Computed values

Compound & Symmetry & Method & Splitting between the lowest and next conduction bands at the conduction band minimum [eV] & Smallest separation ΔE$_{min}$ to the next band for near-edge hole states [eV] & Lowest hole effective mass in any crystal direction [mₑ] & m$_h$* along the heaviest direction [mₑ] & Absolute VBM offset between spin channels [eV] & Vertical energy spacing from the valence band edge to the next band below [eV] \\
\hline
CsGaS$_2$-mC16 & - & r2SCAN+rVV10 & 0.80 & 0.10 & 1.70 & 23.66 & 0.00 & 0.23 \\
Rb$_2$SiS$_3$ & C2/m, no. 12 & r2SCAN meta-GGA & 0.90 & 0.00 & 5.26 & 8.22 & 0.00 & 0.22 \\
CuTaO$_3$ & R$\bar{3}$c, no. 167 & r2SCAN meta-GGA & 1.01 & 0.00 & 2.94 & 5.75 & 0.00 & 0.18 \\
SrCaTbBiO$_6$ & P2$_1$, no. 4 & r2SCAN+rVV10 & 0.19 & 0.00 & 4.16 & 7.27 & 0.00 & 0.00 \\